Zr5Ti5Ge6 (space group Amm2), neutral Zr vacancy (V_{Zr}) (next to 5 Ge, 5 Ti and 5 Zr), 32-atom supercell by vdW-DF2 => average DOS within approximately ±0.4 eV of the Fermi level 0.700 states/eV per atom
At (space group Cmce), free-standing 2D crystal, 2-layer by HSE06+D3 => conduction band minimum below the vacuum level 4.68 eV
Ba3Sr2CaO6 (space group P-62m) by HSEsol (remark: doubtful: it includes the strain energy of another functional's geometry) => mixing energy relative to BaSrO2 and BaCaO2 in the P-6m2 structure 3.449 meV per atom
Ta2O5 (space group Pmmn), substitutional Cr on the Ta site (Cr_{Ta}), Cr doping level: 12.5% by r²SCAN (remark: doubtful: differences from other cells or methods may come from unequal k-meshes, smearings or other settings) => largest on-site spin moment 0.944 Bohr magnetons
Mo3GaB3 (space group Imm2) by r²SCAN => mean Ga–neighbor distance (2 nearest neighbors) 2.419 angstrom
NbMo2(10-10) surface (space group P-3m1), 11.6 Å thin film by PET-MAD-S 1.6 (machine-learned potential) => surface energy 2.96 J/m^2
Pd6AgSb (space group P4/mmm) by LDA => average DOS within approximately ±0.4 eV of the Fermi level 0.783 states/eV per atom
Sc6O5 (space group C2/m), neutral O vacancy (site 3 of 3), 33-atom cell by r²SCAN+rVV10 => average DOS within approximately ±0.4 eV of the Fermi level 0.478 states/eV per atom